{"formula": "Pd2Ta5Mo2N6", "sg": "P63/mmc", "case": "(0001) surface", "xc": "r²SCAN", "remark": "on (0001), next to Pd", "ΔE‡_diss(H₂*, r²SCAN) [eV]": 0.16, "r2SCAN final-state (FS) energy of H₂ split into neighbouring adsorbates [eV]": -0.76, "transition-state energy E_TS for dissociative adsorption of H₂ (r²SCAN) [eV]": -0.11}
{"formula": "orthorhombic Ba₃O₂Te", "sg": "#63", "case": "(010) face", "xc": "r²SCAN", "remark": "on (010), next to Ba and O", "ΔE‡_diss(H₂*, r²SCAN) [eV]": 0.28, "r2SCAN activation energy for H₂ dissociation from the gas phase [eV]": 0.19, "transition-state energy E_TS for dissociative adsorption of H₂ (r²SCAN) [eV]": 0.19}
{"formula": "KSbO3-type La₃Ir₃O₁₁", "case": "(110) face", "xc": "r²SCAN", "remark": "on the O side of (110), next to Ir", "ΔE‡_diss(H₂*, r²SCAN) [eV]": 0.62, "transition-state energy E_TS for dissociative adsorption of H₂ (r²SCAN) [eV]": -0.18}
{"formula": "MoGaAl", "sg": "Amm2", "case": "(001) surface", "xc": "r²SCAN", "remark": "on the Al side of (001), next to Mo", "ΔE‡_diss(H₂*, r²SCAN) [eV]": 0.09, "r2SCAN final-state (FS) energy of H₂ split into neighbouring adsorbates [eV]": -0.71, "transition-state energy E_TS for dissociative adsorption of H₂ (r²SCAN) [eV]": -0.59}
{"formula": "tetragonal K₂SrSnO₄", "sg": "#82", "case": "(100) face", "xc": "r²SCAN", "remark": "on (100), next to K, O and Sr", "ΔE‡_diss(H₂*, r²SCAN) [eV]": 0.09, "transition-state energy E_TS for dissociative adsorption of H₂ (r²SCAN) [eV]": -0.09, "r2SCAN final-state (FS) energy of H₂ split into neighbouring adsorbates [eV]": -0.27}
{"formula": "hexagonal LiRhCdSn", "sg": "#186", "case": "(101̄0) face", "xc": "r²SCAN", "remark": "on (10−10), nearest to Rh", "ΔE‡_diss(H₂*, r²SCAN) [eV]": 0.13, "r2SCAN activation energy for H₂ dissociation from the gas phase [eV]": 0.05, "transition-state energy E_TS for dissociative adsorption of H₂ (r²SCAN) [eV]": 0.05}
{"formula": "orthorhombic Ni₂SnSb", "sg": "#59", "case": "(101) face", "xc": "r²SCAN", "remark": "on (101), next to Ni", "ΔE‡_diss(H₂*, r²SCAN) [eV]": 0.04, "r2SCAN final-state (FS) energy of H₂ split into neighbouring adsorbates [eV]": -0.08}
{"formula": "hexagonal Pd₆Ge₂S", "sg": "#189", "case": "(112̄1) face", "xc": "r²SCAN", "remark": "on the PdS side of (11−21), next to Pd", "ΔE‡_diss(H₂*, r²SCAN) [eV]": 0.14, "transition-state energy E_TS for dissociative adsorption of H₂ (r²SCAN) [eV]": -0.05, "r2SCAN final-state (FS) energy of H₂ split into neighbouring adsorbates [eV]": -0.45}
{"formula": "orthorhombic Ba₂GeSiN₄", "sg": "#36", "case": "(010) face", "xc": "r²SCAN", "remark": "on (010), next to Ba and N", "ΔE‡_diss(H₂*, r²SCAN) [eV]": 0.04, "transition-state energy E_TS for dissociative adsorption of H₂ (r²SCAN) [eV]": -0.07, "r2SCAN final-state (FS) energy of H₂ split into neighbouring adsorbates [eV]": -0.43}
{"formula": "Sc4AsSe4", "sg": "I4/m", "case": "(001) surface", "xc": "r²SCAN", "remark": "on (001), nearest to As and Sc", "ΔE‡_diss(H₂*, r²SCAN) [eV]": 1.12, "r2SCAN activation energy for H₂ dissociation from the gas phase [eV]": 0.95, "r2SCAN final-state (FS) energy of H₂ split into neighbouring adsorbates [eV]": 0.84, "transition-state energy E_TS for dissociative adsorption of H₂ (r²SCAN) [eV]": 0.95}
{"formula": "RhPdAuIn2", "sg": "Pmc21", "case": "(001) surface", "xc": "r²SCAN", "remark": "on the RhIn side of (001), next to Rh", "ΔE‡_diss(H₂*, r²SCAN) [eV]": 0.04, "r2SCAN final-state (FS) energy of H₂ split into neighbouring adsorbates [eV]": -0.39, "transition-state energy E_TS for dissociative adsorption of H₂ (r²SCAN) [eV]": -0.14}
{"formula": "orthorhombic Bi₂CoIrSe₂", "sg": "#19", "case": "(001) face", "xc": "r²SCAN", "remark": "on (001), next to Ir", "ΔE‡_diss(H₂*, r²SCAN) [eV]": 0.02, "r2SCAN final-state (FS) energy of H₂ split into neighbouring adsorbates [eV]": -0.49, "transition-state energy E_TS for dissociative adsorption of H₂ (r²SCAN) [eV]": -0.48}